DFT results

PBE gives a neutral Al vacancy (site 2 of 5) in Al5P3As2 (Cm) (30-atom cell, from the pure elements) (remark: doubtful: it includes the strain energy of another functional's geometry) a formation energy of 3.80 eV.
PBE predicts that a V_Zr× center in ZrO₂ (P4₂/nmc) (24-atom cell, Zr-rich) (remark: doubtful: it includes the strain energy of another functional's geometry) has a formation energy of 15.85 eV.
PBEsol predicts that a neutral Hf vacancy (site 3 of 5) in GeHf5N8 (Pm) (28-atom cell, from the pure elements) has a formation energy of 9.52 eV.
PBE gives a neutral W vacancy (site 1 of 4) in W2MoN3 (P3m1) (48-atom cell, from the pure elements) a formation energy of 1.22 eV.
PBE+D4 gives a Gaᵢ× center in GaAl₂AsSb₂ (P1) (24-atom cell, from the pure elements) (remark: doubtful: it includes the strain energy of another functional's geometry) a formation energy of 1.22 eV.
r2SCAN gives a neutral Ga vacancy (site 6 of 6) in a sheet of Ga3Te2Se (36-atom cell, from the pure elements) (remark: doubtful: it includes the strain energy of another functional's geometry) a formation energy of 2.93 eV.
PBE predicts that a V_Nb× center (site 2 of 2) in Nb₃WSi₈ (Immm) (36-atom cell, from the pure elements) has a formation energy of 4.81 eV.
LDA predicts that a neutral Sb interstitial in In2Al3As4Sb (Cm) (30-atom cell, from the pure elements) (remark: doubtful: it includes the strain energy of another functional's geometry) has a formation energy of 2.59 eV.
PBEsol gives a V_N× center (site 2 of 3) in ZrTi₅N₆ (P-3m1) (48-atom cell, from the pure elements) a formation energy of 2.92 eV.
PBEsol predicts that a V_Sn× center in Ag₂InSn (P4/mmm) (32-atom cell, from the pure elements) (remark: doubtful) has a formation energy of 0.43 eV.
PET-OMat-S (machine-learned potential) gives a V_Ge× center (next to 6 Fe and 3 Hf) in HfFeGe (P31m) (27-atom cell, from the pure elements) a formation energy of 2.62 eV.
AM05 gives a neutral Sn vacancy (site 3 of 4) in Sn4GeSi7 (Pm) (24-atom cell, from the pure elements) (remark: doubtful: it includes the strain energy of another functional's geometry) a formation energy of 2.39 eV.